Computed values

- 2H-AlN, Si at the N position (Si_N), charge 0, spin 1/2, about C1 symmetry, nucleus: Al with 3 N at 1.85 to 1.89 Å and 1 Si at 2.26 Å, 2.26 Å from the atom with the most spin: DD-PBE0 on HSE06 geometries (remark: the isotropic part lacks core polarization) isotropic ²⁷Al hyperfine coupling a 91.8 MHz, axial ²⁷Al hyperfine coupling b (A∥ = a + 2b) 16.5 MHz
- the aqueous reaction H2O2 + Ge(SiH3)2(OSiH3)2 → H2O + Ge(SiH3)(OSiH3)3, undissociated molecules at 1 mol/L in pure water, no explicit solvent: LC-ωPBE-D3(BJ)/SMD//B3LYP-D4 (remark: checked against only a few measurements) Gibbs energy of reaction at 25 °C -450.6 kJ/mol
- H* + SiCl* → Si* + HCl* on Co(0001): harmonic transition-state theory on r2SCAN+rVV10//rev-vdW-DF2 (remark: the same calculation in rev-vdW-DF2 missed its lab check on barriers; the path may rise further; only an estimate, as no saddle converged) log10 of the forward rate constant in s⁻¹ (200 °C, per site at unit coverages) -15.8, log10 of the forward rate constant in s⁻¹ (300 °C, per site at unit coverages) -10.4, log10 of the forward rate constant in s⁻¹ (400 °C, per site at unit coverages) -6.6, log10 of the backward rate constant in s⁻¹ (300 °C, per site at unit coverages) 4.7
- otherwise clean (110)-oriented GaAs surface, reaction CH3* → CH3(g) (desorption of a radical) at a surface Ga atom, nothing adsorbed on one neighboring As, simulation cell of 1.35 nm²: r2SCAN+rVV10 length of the Ga-C bond before it breaks 1.96 Å